According to rev-vdW-DF2, the elementary step SiH(CH3)3* → SiH(CH3)2* + CH3* over Mo(110) in the presence of 2.9 preadsorbed (CH3)3CN species per nm² (surface cell area 1.75 nm²) (remark: this method missed its lab check on clean surfaces' barriers; only an estimate, as no saddle converged; the clean surface's cell may differ in width) has an energy of the transition state less that on the clean surface, both relative to the gas of 0.35 eV.
According to rev-vdW-DF2, CH3OH* → CH3O* + H* on Ru(10-15) at a DMPD precoverage of 1.2 nm⁻² (1.69 nm² cell, dmpd: 2,4-dimethylpentadienyl) (remark: this method missed its lab check on clean surfaces' barriers; the clean surface's cell may differ in width) has an energy of the transition state less that on the clean surface, both relative to the gas of 0.10 eV.
At the r²SCAN+rVV10//rev-vdW-DF2 level, I loss from adsorbed CH3CH2I to give C2H5* and I* on Ir(111) after preadsorption of 1.9 C5H5 per nm² (surface cell area 1.61 nm²) (remark: the same calculation in rev-vdW-DF2 missed its lab check on clean surfaces' barriers; the layer has a lower arrangement that the search missed; the clean surface's cell may differ in width; further bonds break past the saddle) shows an energy of the transition state less that on the clean surface, both relative to the gas of 0.35 eV.